PBEsol + defect scattering theory run on cubic Au (gold) [Fm-3m, #225], substitutional W (remark: it's magnetic in only some functionals) finished: residual resistivity increase per at.% of defects, dilute limit = 18.5 μΩ cm per at.%
RPBE + defect scattering theory run on tetragonal Os2Al3 [I4/mmm, #139], off-center O on the Al site, Al 4e site (remark: not checked against measurements; spin-orbit coupling would change it) finished: direction-averaged residual resistivity per atomic percent in the dilute limit = 76.1 μΩ cm per at.%